Calculated properties

Nb3Ga2 (space group P4/mbm, #127)
functional: PBEsol, Reuss's bound at 300 K
PBEsol-calculated K_Reuss at 300 K: 177 GPa

La3Si2As2 (space group R-3m, #166)
functional: PBEsol, Reuss's bound at 300 K
PBEsol-calculated K_Reuss at 300 K: 73.4 GPa

Hf7Al6 (space group R-3m, #166)
functional: PBEsol, Reuss's bound at 300 K
PBEsol-calculated K_Reuss at 300 K: 116.3 GPa

CaBe2Ge2-type NdNi2As2
functional: PBEsol, Reuss's bound at 300 K
PBEsol-calculated K_Reuss at 300 K: 128.6 GPa

HoP (space group Fm-3m)
functional: PBEsol, Reuss's bound at 300 K
PBEsol-calculated K_Reuss at 300 K: 92 GPa

Ba2Ag3Ge5 (space group P-4m2, #115)
functional: PBEsol, Reuss's bound at 300 K
PBEsol-calculated K_Reuss at 300 K: 61.2 GPa

TiMoC2 (space group P63/mmc)
functional: PBEsol, Reuss's bound at 300 K
PBEsol-calculated K_Reuss at 300 K: 313 GPa

LiTi3N4 (space group C2/m, #12)
functional: PBEsol, Reuss's bound at 300 K
PBEsol-calculated K_Reuss at 300 K: 229 GPa

ZrOsSb (space group F-43m, #216)
functional: PBEsol, Reuss's bound at 300 K
PBEsol-calculated K_Reuss at 300 K: 156 GPa

PmDyHg2 (space group Fm-3m, #225)
functional: PBEsol, Reuss's bound at 300 K
PBEsol-calculated K_Reuss at 300 K: 67 GPa

Ga3Si5P2 (space group R-3m, #166)
functional: PBEsol, Reuss's bound at 300 K
PBEsol-calculated K_Reuss at 300 K: 82.2 GPa

Zr3NiO (space group Cmcm, #63)
functional: PBEsol, Reuss's bound at 300 K
PBEsol-calculated K_Reuss at 300 K: 160 GPa

Mg2Pd5CdPb2 (space group R3m, #160)
functional: PBEsol, Reuss's bound at 300 K
PBEsol-calculated K_Reuss at 300 K: 103.7 GPa

LaIrSi3 (space group I4mm, #107)
functional: PBEsol, Reuss's bound at 300 K
PBEsol-calculated K_Reuss at 300 K: 129 GPa